DFT results

intermetallic CoFe (010) (Cmmm, #65), 8.0 Å film; PBEsol; magnetic moment: 2.21 μB/atom
epsilon-FeSi-type nickel monosilicide, neutral H interstitial defect (Hᵢ), 32-atom cell, Si-rich; r2SCAN; formation energy: 1.72 eV